- La3CoAg2 [Cmmm]: DFT-r2SCAN EFG V_zz (Co) 4.54 ×10²¹ V/m², η_Q(Co) 0.70, Co quadrupolar coupling magnitude 46.1 MHz, highest-frequency Co NQR line 9.37 MHz, EFG V_zz (Ag) -8.76 ×10²¹ V/m², η_Q(Ag) 0.04
- PdZr2 [I4/mcm]: DFT-r2SCAN D(E_F) 1.03 per eV per atom
- AuBi3Ni [P21/m]: r2SCAN+rVV10 3d-projected electron count per Ni site in the occupied bands 8.9, nickel 3d band centre (filled states only, Fermi level at zero) -2.02 eV, 5d-projected electron count per Au site in the occupied bands 9.7, gold 5d band centre (filled states only, Fermi level at zero) -4.70 eV, 6s-projected electron count per Bi site in the occupied bands 1.9, bismuth 6s band centre (filled states only, Fermi level at zero) -11.03 eV
- Ba2Ir2ZnSn3 [Cm]: DFT-r2SCAN (remark: metallic, and in good metals electrons carry most of the heat) bulk-to-shear modulus ratio 2.30, longitudinal sound velocity 3.35 km s⁻¹, transverse wave speed c_T 1.76 km s⁻¹, v_m 1.96 km s⁻¹, T_Debye 197 K, κ_min 0.43 W/mK